Task: estimate the r2SCAN result for TbCoC2 [Amm2].
Answer: density 8.37 g/cm³, energy above competing phases 9 meV/atom and states at Fermi level 0.34 per eV per atom

Task: estimate the r2SCAN result for Nb₂₄As₂₄Te₂₄F [Fmmm] (spin polarisation off).
Answer: density 7.60 g/cm³, cohesive energy 4.33 eV/atom and states at Fermi level 0.458 per eV per atom